{"compound": "CoPtO2 delafossite", "method": "SCAN", "density of states within about 0.4 eV of the Fermi level [states/eV per atom]": 0.186}
{"compound": "Ni2Pd2Si", "space_group": "Cmmm", "system": "1 + 1 superlattice", "method": "PET-OMat-S (machine-learned potential)", "elastic Debye temperature [K]": 330.2}
{"compound": "Hg2SnGeP4", "space_group": "I-4", "method": "MACE-MPA-0 (machine-learned potential)", "formation energy [eV per atom]": 0.04}
{"compound": "BiMg2Sr2Sb", "space_group": "P4/nmm, #129", "system": "2 + 2 superlattice", "method": "DFT-PBEsol", "formation energy [eV per atom]": -0.71}
{"compound": "KRbFe4Se4", "space_group": "P4/mmm, #123", "system": "1 + 1 superlattice", "method": "DFT-PBEsol", "volume [Å³ per atom]": 20.3}
{"compound": "PdCoSi2", "space_group": "Pmn21, #31", "system": "2 + 2 superlattice", "method": "HSE12", "volume [Å³ per atom]": 12.8}
{"compound": "ZnMg3SeSTe2", "space_group": "Pmm2, #25", "system": "1 + 1 superlattice", "method": "PET-MAD-S 1.6 (machine-learned potential)", "elastic Debye temperature [K]": 244.2}
{"compound": "NiCoIr2Sc4", "space_group": "R-3m, #166", "system": "1 + 1 superlattice", "method": "DFT-r2SCAN", "bulk modulus [GPa]": 150}
{"compound": "TiZrTe4", "space_group": "C2/m, #12", "method": "SCAN", "density of states within about 0.4 eV of the Fermi level [states/eV per atom]": 0.394}
{"compound": "NiSnBiSb", "space_group": "Pm", "system": "1 + 1 superlattice", "method": "DFT-PBEsol", "formation energy [eV per atom]": 0.20}
{"compound": "PtPdSi", "space_group": "P4/nmm", "method": "DFT-r2SCAN", "theoretical band gap [eV]": 0.00}
{"compound": "Pd2AgSn", "space_group": "Fm-3m", "method": "SCAN", "volume [Å³ per atom]": 16.5}
{"compound": "wolframite-type gallium orthoniobate", "method": "DFT-HSE06", "theoretical band gap [eV]": 4.76}
{"compound": "Y2InGaC2O2", "space_group": "P3m1", "system": "2 + 2 superlattice", "method": "HSE12s", "theoretical band gap [eV]": 2.11}
{"compound": "SnNi4U", "space_group": "F-43m, #216", "method": "WC", "density of states within about 0.4 eV of the Fermi level [states/eV per atom]": 1.842}
{"compound": "BaKSb", "space_group": "P63/mmc, #194", "method": "DFT-PBEsol", "bulk modulus [GPa]": 25}
{"compound": "NbWS4", "space_group": "P-6m2, #187", "method": "r2SCAN+D3(BJ)", "density of states within about 0.4 eV of the Fermi level [states/eV per atom]": 0.369}
{"compound": "BaSrMgZnN", "space_group": "Pmmm", "system": "1 + 1 superlattice", "method": "DFT-PBEsol", "volume [Å³ per atom]": 24.9}
{"compound": "GaAlSc2N4", "space_group": "Pm, #6", "system": "1 + 1 superlattice", "method": "DFT-PBEsol", "mean distance from Al to its 4 nearest neighbours [Å]": 1.920, "mean distance from Ga to its 4 nearest neighbours [Å]": 1.961}
{"compound": "Ti2Hf2Te3Se3", "space_group": "Pm, #6", "system": "1 + 1 superlattice", "method": "DFT-PBEsol", "density of states within about 0.4 eV of the Fermi level [states/eV per atom]": 0.645}
{"compound": "SnW3", "space_group": "Pm-3n, #223", "method": "WC", "density of states within about 0.4 eV of the Fermi level [states/eV per atom]": 0.522}
{"compound": "HfTiCr4", "space_group": "Pmma", "system": "2 + 2 superlattice", "method": "MS-B86bl", "volume [Å³ per atom]": 13.8}
{"compound": "GaAlN2", "space_group": "P3m1, #156", "system": "2 + 2 superlattice", "method": "DFT-HSE06", "elastic Debye temperature [K]": 760.4}
{"compound": "NiCoPdPt3Ge6", "space_group": "Pm, #6", "method": "DFT-PBEsol", "volume [Å³ per atom]": 14.6}